1. CdHfN2 (No. 166): SOGGA electron effective mass 0.39 m_e
2. Ag3Cl2I2Na (No. 5): PBEsol electron effective mass 0.26 m_e
3. KCaI2Br (P1): MS-PBEl electron effective mass 0.38 m_e
4. O8SrW2Zn (No. 82): r2SCAN-L electron effective mass 0.90 m_e
5. MnNi2O6 (No. 162): rVV10 electron effective mass 1.02 m_e
6. AgGaS3Zn (No. 8): r2SCAN+D4 electron effective mass 0.18 m_e
7. F3O4SbSn3 (No. 146): PBEsol electron effective mass 1.59 m_e
8. B4InN5 (No. 44): PBEsol electron effective mass 0.49 m_e
9. As2Ba3Cd3H3Sb (No. 146): PBEsol electron effective mass 0.15 m_e
10. BeCdS4Zn2 (No. 160): TPSS electron effective mass 0.21 m_e
11. TiSi5C6 (P3m1): MS-B86bl electron effective mass 1.32 m_e
12. AgBrCl3Ga (No. 1): HISS electron effective mass 0.49 m_e
13. Ag2CdSe2Te2Zr (No. 42): PBEsol (remark: doubtful) electron effective mass 0.82 m_e
14. B2Cu2S3Se (No. 5): PBEsol electron effective mass 0.44 m_e
15. SnPtS4 (P-3m1): OFR2 electron effective mass 0.46 m_e
16. CaZrH6 (Fm-3m): r²SCAN electron effective mass 1.25 m_e